DFT results

Compound & Space group & System & Theory & Maximum host-atom displacement [Å] \\
\hline
zinc blende ZnTe & - & neutral H interstitial, cell size N$_{atoms}$ = 32 & GGA-PBEsol & 0.997 \\
KI & Fm-3m & neutral O interstitial, 32-atom cell & GGA-PBEsol & 0.687 \\
Ta$_{2}$O$_{5}$ & Cmmm & neutral Ta self-interstitial, cell size N$_{atoms}$ = 28 & GGA-PBEsol & 0.921 \\
Al$_{2}$SeS & P$\bar{6}$m2 & neutral S self-interstitial, 32-atom supercell, +1.5% in-plane biaxial strain, (0001)-oriented in the ordered crystal's frame & PBE+D3(BJ) & 0.677 \\
matlockite-type CaFBr & - & neutral O interstitial, cell size N$_{atoms}$ = 24 & GGA-PBEsol & 0.559 \\
Si$_{4}$Ge$_{3}$C & P$\bar{4}$3m & neutral C self-interstitial, cell size N$_{atoms}$ = 32 & GGA-PBE & 0.697 \\
α-RbC$_{2}$N$_{3}$ & - & neutral N self-interstitial, cell size N$_{atoms}$ = 24 & GGA-PBEsol & 0.756 \\
MoWO$_{6}$ & P4mm & neutral Mo vacancy, cell size N$_{atoms}$ = 32 & GGA-PBE & 1.714 \\